Task: estimate the PBEsol result for tetragonal BaSrV2O6 in P4/mmm.
Answer: mean atomic volume 11.5 Å^3/atom